DFT results

crystal & case & theory & remark & result \\
\hline
the gas-phase reaction Al(CH3CH(CH3)O)Cl2 → Al(CH3CH(CH3)O)Cl + Cl & - & RPBE//PBE0-D3(BJ) & not checked against measurements & molar enthalpy of reaction at 298 K 447.6 kJ/mol \\
the gas-phase reaction Al(CH3CH(CH2)CH3)2(iPr-amd) → AlH(CH3CH(CH2)CH3)(iPr-amd) + CH3C(CH2)CH3 & iPr-amd: N,N'-diisopropylacetamidinate & optB88-vdW//PBE0-D3(BJ) & the same calculation in ωB97M-V missed its lab check & molar enthalpy of reaction at 298 K 97.2 kJ/mol \\
gas-phase reaction Mo(cyclo[CH2CHCHCHCHCHCH])(CO)2 + SiF(OH)(OSiH3)2 → MoH(cyclo[CH2CHCHCHCHCHCH])(OSiF(OSiH3)2)(CO)2 & second reactant: a molecular model of a silanol beside a fluoride; surface modeled: silica & r2SCAN-D4//ωB97X-D3(BJ) & not checked against measurements; a species has a lower, rearranged form & enthalpy change from reactants to products at 298 K -84.6 kJ/mol \\
the gas-phase ligand exchange TiI4 + Al(N(CH3)2)3 → Ti(N(CH3)2)I3 + Al(N(CH3)2)2I & - & r2SCAN-D4//ωB97X-D3(BJ) & not checked against measurements & enthalpy change from reactants to products at 298 K -44.1 kJ/mol \\
gas-phase reaction SnH3(vinyl) → SnH2 + C2H4 & - & ωB97M-V//PBE0-D3(BJ) & not checked against measurements & reaction enthalpy change, ΔH$_{rxn}$ (298 K) 58.0 kJ/mol; ΔG$_{rxn}$ at 298 K and 1 bar 18 kJ/mol; ΔG$_{rxn}$ at 500 K and 1 bar -10 kJ/mol; ΔG$_{rxn}$ at 700 K and 1 bar -36 kJ/mol \\
gas-phase reaction SnH3(iPr) → SnH4 + propene & - & r2SCAN-D4//PBE0-D3(BJ) & not checked against measurements & reaction enthalpy change, ΔH$_{rxn}$ (298 K) 91.0 kJ/mol \\
the gas-phase reaction Mo((CH3)3CN)2Cl2 → Mo((CH3)3CN)(NH)Cl2 + CH3C(CH2)CH3 & - & RPBE//PBE0-D3(BJ) & not checked against measurements & molar enthalpy of reaction at 298 K 51.8 kJ/mol \\
gas-phase reaction Si2Cl6 + NH3 → SiCl3(NH2) + SiHCl3 & - & ωB97M(2)//PBE0-D3(BJ) & not checked against measurements & reaction enthalpy change, ΔH$_{rxn}$ (298 K) -78.1 kJ/mol \\
the gas-phase reaction W(NtBu)2(NMe2)2 + HF → W(NtBu)2F(NMe2) + HNMe2 & - & r2SCAN-D4//PBE0-D3(BJ) & not checked against measurements & reaction enthalpy change, ΔH$_{rxn}$ (298 K) -59.3 kJ/mol \\
the gas-phase reaction Si(NHiPr)(NMe2)3 → SiH(NMe2)3 + HN=CMe2 & - & CCSD(T)//PBE0-D3(BJ) & not checked against measurements & reaction enthalpy change, ΔH$_{rxn}$ (298 K) 149.1 kJ/mol \\
gas-phase reaction SnCl3(OEt) → SnCl3(OH) + C2H4 & - & ωB97M(2)//PBE0-D3(BJ) & not checked against measurements & reaction enthalpy change, ΔH$_{rxn}$ (298 K) 61.0 kJ/mol \\
the gas-phase reaction BMe2(NMe2) → BHMe2 + MeN=CH2 & - & CCSD(T)//PBE0-D3(BJ) & not checked against measurements & reaction enthalpy change, ΔH$_{rxn}$ (298 K) 226.4 kJ/mol \\